Si-Br bond cleavage in Si(SiH₃)₃-Br (cluster model of halogen-etched Si) by aqueous OH⁻ (1 further explicit water, etchant at 1 mol/L, direct path with no adduct) was studied in DLPNO-CCSD(T)/CBS//B3LYP-D4 plus ωB97M-V/SMD solvation (remark: this method missed its lab check; with so few waters the separated reactants lie too high, so the etchant seems too reactive), where its relative Gibbs energy of the pre-reactive complex (25 °C, separated reactants as zero) equals 32.9 kJ/mol and its Gibbs free energy of the product complex relative to the separated reactants at 25 °C equals -114.2 kJ/mol. aqueous-phase scission of the germanium–oxygen bond in Ge(OH)-OGeOH (a molecular model for GeO) by the OH⁻ ion (1 M etchant, 3 more waters treated explicitly, associative channel) was studied in LC-ωPBE-D3(BJ)/SMD//B3LYP-D4 (remark: this method missed its lab check), where its free energy of activation ΔG_act (25 °C, max. rise from reactants or any prior minimum) equals 75.0 kJ/mol and its log10(k_Eyring/s⁻¹) per bond at 25 °C with 1 mol/L etchant equals -0.3. Within a collision-limit estimate on r²SCAN-D4//PBE0-D3(BJ), the gas-phase reaction W(CO)5(NH3) → W(CO)5 + NH3 (remark: not checked against measurements) is found to have a log10 k_∞ (s⁻¹), upper bound, 200 °C of 1.8, a log10 k_∞ (s⁻¹), upper bound, 300 °C of 4.5 and a log10 k_∞ (s⁻¹), upper bound, 400 °C of 6.4. An F atom (bonded to Mo; F-Mo 1.85 Å) of intact adsorbed MoF6 on wurtzite (B4) ZnO with a bare (101̄0) surface (0.75 nm⁻² coverage) was studied in PBEsol ΔSCF on r²SCAN+rVV10 geometries (remark: not checked against measurements; at best metastable, as a reacted form is lower; a bond of the surface opens; less sure, as electrons probably drifted into a level that the hole pulls down), where its chemical shift ΔE_b of the fluorine 1s binding energy relative to fluorine bonded to molybdenum in MoF₆ vapour equals -3.63 eV. Within r²SCAN+rVV10, Nb_6/m-HfO₂(1̄11) (clean surface) (lowest-energy structure lying parallel to the surface) (remark: the flat form isn't level) is found to have a shortest intracluster Nb–Nb distance of 2.20 Å, a shortest distance to a surface O atom of 2.12 Å, a Q_Bader of the cluster of 1.39 e, a Hirshfeld-partitioned net spin moment on the supported cluster of 0.2 Bohr magnetons and a cluster adhesion energy referenced to the unrelaxed gas-phase cluster in its supported shape (positive means bound) of 11.15 eV. Within ωB97X-D3(BJ), gaseous Ru(vtms)(CO)4⁻ (doublet, anion of: tetracarbonyl(vinyltrimethylsilane)ruthenium) is found to have a net Hirshfeld charge on the Ru atom of 0.24 e, a Hirshfeld charge on the vinyltrimethylsilane ligand of -0.44 e, a min. signed Hirshfeld charge on one CO ligand of -0.32 e, a highest sum of the C and O Hirshfeld charges within one carbonyl ligand of -0.15 e, a Hirshfeld spin on Ru of 0.22 and a Hirshfeld spin population on the vinyltrimethylsilane ligand of 0.07. Within r2SCAN, an O atom (bonded to 3 In; 3.00 Å from the defect) (the higher in shift of 2 such) at an O vacancy (charge +2; the missing O was bonded to 3 In and 1 Zn; nearest metals Zn at 2.0 Å, In at 2.4 Å, In at 2.5 Å, In at 2.6 Å and In at 3.3 Å) in amorphous indium zinc oxide with an atomic In:Zn ratio of 2:1 (remark: not checked against measurements; a learned potential made the glass; without the cell's charged background, about 0.2 eV higher per unit of positive charge; with the core hole its sign may differ) is found to have a ΔE_B(O 1s, initial state) with respect to the pristine-film O average of 0.17 eV and an initial-state O 1s core-level shift (CLS) from the same atom's binding energy in the pristine structure of 0.38 eV. Within HISS, an O vacancy with added H near the interface of Al-doped HfO₂/SiO₂ on Si(001) (0.5 Å into the amorphous SiO2 from interface 2, the first interface of SiO2 with HfO2) (remark: one site in one model; the passivant doesn't stay bonded at the defect; not checked against measurements) is found to have a binding energy E_b with respect to a free H atom (E_F at the Si CBM, E_b > 0 if bound) of 2.59 eV. C on O's site next to Y on Hf's site in HfZrO4 (space group Pc) (polar orthorhombic phase, Hf and Zr in alternate (001) planes, charge 0, spin 1/2, on the O site with 2 Hf and 2 Zr at a mean 2.19 Å, about C1 symmetry, nucleus: O with 2 Zr at 1.99 to 2.15 Å and 1 Y at 2.25 Å, 2.62 Å from the atom with the most spin) was studied in HSE06 (remark: this charge is never the stable one), where its ¹⁷O principal hyperfine coupling constant (smallest in magnitude) equals -12.0 MHz, its intermediate-magnitude principal value of the ¹⁷O hyperfine tensor equals -12.2 MHz, its principal component of A(¹⁷O) with the largest absolute value equals -27.8 MHz and its core spin-polarisation contribution to A_iso(¹⁷O) equals 3.87 MHz. Within HSE06, the Cuᵢ–C_O complex in α-Al₂O₃ (space group R3̄c, No. 167) (most favourable atomic arrangement for each defect charge) (remark: not checked against measurements) is found to have a lowest principal elastic dipole moment at charge -1 and E_F = E_v (positive sign: defect expands the lattice) of 27.5 eV, a middle of the three eigenvalues of the elastic dipole P, charge state q = -1, Fermi level pinned at the VBM, P > 0 for expansion of 28.7 eV and a highest elastic dipole principal value for the defect with charge -1, Fermi level at the top of the valence band (expansion positive) of 32.1 eV. a Ge vacancy near the GeO₂/Ge(001) interface (mixed Ge/O coordination (1 Ge, 3 O), 0.1 Å inside a-GeO₂ from interface 2) was studied in TASK (remark: one site in one model; a metastable level in HSE06; the defect moves or rebonds away from this site; the same calculation in HSE06 missed its lab check), where its -1/-2 trap level above the germanium valence band edge equals 0.36 eV. An In atom (bonded to 5 O; 3.64 Å from the defect) at an O vacancy (charge +2; the missing O was bonded to 1 In, 1 Ga and 1 Zn; nearest metals Ga at 2.1 Å, Zn at 2.1 Å, In at 2.2 Å, Ga at 3.1 Å and Ga at 3.3 Å) in amorphous In-Ga-Zn oxide (In:Ga:Zn = 3:2:1) was studied in HSE06 on r²SCAN geometries (remark: such values missed their lab check, which had only other elements; a learned potential made the glass), where its ¹¹⁵In C_Q equals -227 MHz. a single Zn adatom at an A step (with a square microfacet) of Rh(111) was studied in transition-state theory on RPBE with PBEsol's prefactor (remark: the same calculation in r2SCAN+rVV10 missed its lab check on barriers; only a scale, as the barrier is under 3 kT), where its intralayer hop rate per path on the terrace, 100 °C equals 1.2e+11 s⁻¹, its intralayer hop rate per path on the terrace, 250 °C equals 2.6e+11 s⁻¹ and its intralayer hop rate per path on the terrace, 400 °C equals 4.1e+11 s⁻¹. Within r²SCAN+rVV10, (Ca, Si)-codoped w-AlN with Ca on 16.7% and Si on 16.7% of cation sites ((0001) epitaxial film, biaxial strain of +1%, alloy modelled by one Al₃₂Ca₈Si₈N₄₈ SQS, spatially uniform P reversal passing through hexagonal BN-like layers) is found to have a volume per cation site at the transition state of 20.59 Å^3, a c/a ratio in the transition-state geometry of 1.434 and a calculated band-gap energy (at the transition state) of 2.99 eV. diffusion of the interstitial B along the coincidence interface of tetragonal MoSi2(110) with Ti-terminated TiN(111) (matched at 4:9 surface cells, rotated by 0.1°, TiN strained by 0.9% and 0.6%) was studied in RPBE (remark: the same calculation in r2SCAN missed its lab check; an idealized interface), where its [1̄11] migration barrier equals 2.30 eV, its migration energy in the plane, orthogonal to [1̄11] equals 2.30 eV, its migration barrier along the easiest direction, referenced to bulk equals 0.51 eV and its migration barrier in the easiest direction minus the bulk's, plus the segregation energy equals -0.97 eV. SiH(CH₃)₃(ads) on Cl-precovered Ru(0001) with an Cl areal density of 5.9 × 10^14 cm⁻² (1.02 nm² surface supercell) was studied in optB88-vdW//rev-vdW-DF2 (remark: the same calculation in rev-vdW-DF2 missed its lab check on clean surfaces), where its E_ads (negative if bound) equals -0.87 eV. Within ωB97X-D3(BJ), the gas-phase ligand exchange Sb(N(CH3)2)3 + AlH3 → SbH(N(CH3)2)2 + AlH2(N(CH3)2) is found to have an interatomic distance R(Sb-H) of the newly created bond in the first product of 1.71 Å, a Mayer bond index for the Sb-H bond formed in the first product of 0.96, a charge on Sb in the first product from Hirshfeld population analysis of 0.37 e, a new Al–N bond length in the second product of 1.77 Å, an Al–N Mayer bond order in the second product (new bond) of 1.20 and a Hirshfeld charge on Al in the second product of 0.49 e. Within harmonic transition-state theory on r²SCAN+rVV10//rev-vdW-DF2, dissociation of adsorbed SiH₃Cl into SiH₃* and Cl* on the Co/Si-terminated (100) surface of CoSi at an EtCp precoverage of 1.9 nm⁻² (1.56 nm² surface supercell) (remark: the same calculation in rev-vdW-DF2 missed its lab check on clean surfaces' barriers; the slab's lower magnetic state isn't used) is found to have a log10 of the site-normalized backward rate constant in s⁻¹ at unit coverages, 300 °C of 6.8 and a decadic logarithm of the reactive sticking coefficient at 300 °C in the absence of blocking by the layer of 0.0. CoCp2 adsorbed on fluorinated bixbyite Y2O3(111), with 3.1 bridging F per nm² (molecular adsorption, coverage 0.52 nm⁻²) was studied in rev-vdW-DF2//r²SCAN+rVV10 (remark: not checked against measurements), where its adsorption energy E_ads (negative = exothermic) equals -1.08 eV. Within optB88-vdW on rev-vdW-DF2 geometries, an ordered monolayer of C6H6O (R-OH → RO* + H*, R = phenyl, H* on a surface anion) on uncoated GaN(101̄0) substrate (4.06 molecules per square nanometre, with 2 in the computational cell) (remark: this kind of calculation missed its lab check; such changes were mostly too negative) is found to have a work function change upon coating (vacuum level shift, no band bending) of -0.40 eV. An O atom (neighbours Ga at 1.82 Å (which has 4 O), In at 2.10 Å (5 O), In at 2.17 Å (6 O)) in amorphous oxide with a metal composition of In:Ga:Zn = 2:1:1 (non-defective cell, melt-quench realization 5, spectrum broadened by 1 eV, photon energies calibrated using the experimental ZnO peak) was studied in r²SCAN with a full core hole (remark: not checked against measurements; a learned potential made the glass), where its O K-edge absorption cross section at the 1st of 2 peaks equals 1.29 Mb and its O K-edge XAS peak cross-section (peak 2 of 2) equals 0.85 Mb. Within r²SCAN ΔSCF, an In atom (with a share of the trapped electrons; neighbours O at 2.14, 2.22, 2.22 and 2.29 Å; nearest metal In at 3.04 Å; 1.91 Å from the defect) at an O vacancy (charge 0; the missing O was bonded to 4 In; nearest metals In at 1.9 Å, In at 2.0 Å, In at 2.4 Å, In at 2.5 Å and In at 3.6 Å) in amorphous In₂O₃ (remark: not checked against measurements; a learned potential made the glass; it may ionize in a larger cell) is found to have an In 3d BE shift vs. mean In BE of the defect-free film of -0.34 eV. gaseous SiPhF3 (name: trifluoro(phenyl)silane) was studied in G0W0@ωB97X-D3(BJ)//ωB97X-D3(BJ), where its binding energy of occupied level 7 counted down from the HOMO, degenerate levels counted once equals 15.4 eV, its binding energy of occupied level 8 counted down from the HOMO, degenerate levels counted once equals 15.8 eV, its binding energy of occupied level 9 counted down from the HOMO, degenerate levels counted once equals 16.1 eV, its binding energy of occupied level 10 counted down from the HOMO, degenerate levels counted once equals 16.3 eV, its binding energy of occupied level 11 counted down from the HOMO, degenerate levels counted once equals 16.3 eV and its binding energy of occupied level 12 counted down from the HOMO, degenerate levels counted once equals 17.0 eV. Within transition-state theory on r²SCAN+rVV10, the ligand transfer F* + BCl3 → Cl* + BFCl2, which hands Cl to a top Al atom (originally bonded to 5 F) on alpha-AlF₃(112̄0) (surface unit cell of 1.39 nm²) (remark: this method missed its lab check on barriers; a lower path may exist; the products lie above the transition state) is found to have a log10 of the rate constant (s⁻¹) from the adsorbed state at 150 °C of 9.7, a log10 of the rate constant (s⁻¹) from the adsorbed state at 250 °C of 10.5 and a log10 of the rate constant (s⁻¹) from the adsorbed state at 350 °C of 11.0. Within rev-vdW-DF2//r²SCAN+rVV10, the reaction Cl* + H* → HCl(g) (recombinative desorption) at two top atoms that face each other across a trough (Si-Cl and Ge-H) on otherwise H-terminated Si(110) (surface cell area 1.25 nm²) (remark: r2SCAN+rVV10 missed its lab check on barriers) is found to have an energy barrier of 2.45 eV, an activation energy of the reverse reaction starting from the adsorbed products of -0.08 eV and an E_a,overall incl. desorption (largest energy increase from any state to a later one) of 2.75 eV. Within rev-vdW-DF2, methanol adsorbed on clean Nb(110) (coverage 0.81 per nm², reacted: split into CH3O (on Nb) and H (on Nb), 1 O-H bond opened) (remark: the same calculation in r2SCAN+rVV10 missed its lab check; other products may be lower) is found to have a reactive chemisorption energy, gas-phase reference (negative = exothermic) of -3.14 eV. Within LAK on r²SCAN geometries, an O atom (bonded to 4 Zn; 3.09 Å from the defect) at an O vacancy holding one H (charge +1; as H on metal; the missing O was bonded to 1 Ga and 3 Zn; nearest metals Ga at 1.7 Å, Zn at 2.0 Å, Zn at 2.3 Å, Zn at 2.4 Å and Zn at 3.4 Å) in amorphous gallium zinc oxide with an atomic Ga:Zn ratio of 1:5 (remark: such values missed their lab check; a learned potential made the glass; the sign means little, as η is near 1) is found to have a C_Q(¹⁷O) of 1.33 MHz. Within r²SCAN+rVV10, the band of the Si-H stretch of SiH bonded to three Si (one mode per cell) at the reacting site before the step N-H* + Hf(NEtMe)4 → N-Hf(NEtMe)3* + HNEtMe on Si(100)-(2×1) surface made up of H–Si–Si–NH₂ dimers with all NH₂ groups on one side of the row (1.2 nm² supercell) is found to have a ν̃_harm of 2123 cm⁻¹, a Morse-estimated fundamental ν_01 of 2041 cm⁻¹ and a harmonic vibrational frequency upon H-to-D isotopic substitution of 1527 cm⁻¹. the gas-phase ligand-exchange reaction NiCl₂ + SiH₂I₂ → NiClI + SiH₂ClI was studied in transition-state theory with Eckart tunneling on PBE0-D3(BJ)//ωB97X-D3(BJ) (remark: not checked against measurements), where its decadic logarithm of the reaction rate constant in cm³ per molecule per second at 100 °C in the high-pressure limit equals -14.4, its decadic logarithm of the reaction rate constant in cm³ per molecule per second at 200 °C in the high-pressure limit equals -14.3, its decadic logarithm of the reaction rate constant in cm³ per molecule per second at 300 °C in the high-pressure limit equals -14.2 and its decadic logarithm of the reaction rate constant in cm³ per molecule per second at 400 °C in the high-pressure limit equals -14.2. A gain peak (mostly the O-H stretch of hydrogen-bonded OH bonded to Si) in the infrared difference spectrum (after less before, reacting groups only, field normal to the surface, 20 cm-1 line width) of the step O-HfI3* + H2O → O-HfI2(OH)* + HI (earlier: HfI4 binds at O-H and loses I as HI) on α-cristobalite SiO₂(101) surface with 4.9 single silanol groups per nm² (1.6 nm² supercell) was studied in r²SCAN+rVV10 (remark: not checked against measurements; the product may have lower forms), where its IR intensity gain per cell, expressed as a single line of equal peak height equals 150 km/mol. decomposition of adsorbed SiI₂N(CH₃)₂ to adsorbed N(CH₃)₂ and adsorbed SiI₂ on Si/Ti-terminated Ti₅Si₃(0001) was studied in r²SCAN+rVV10//rev-vdW-DF2 (remark: the same calculation in rev-vdW-DF2 missed its lab check; run without spin, with rev-vdW-DF2's change with spin added; the program warned about an electronic state), where its energy barrier for the surface reaction from the adsorbed initial state equals 1.43 eV. Within r²SCAN+rVV10, neodymium-doped wurtzite GaN (33.3% of cation sites) (zero stress, single Ga₃₂Nd₁₆N₄₈ SQS, monodomain state) (remark: this method missed its lab check) is found to have a piezoelectric strain constant d33 of 12.2 pm/V, a piezoelectric strain constant d31 of -6.9 pm/V, a piezoelectric strain constant d15 of -11.2 pm/V and a d33,f with in-plane substrate clamping, along c of 5.48 pm/V.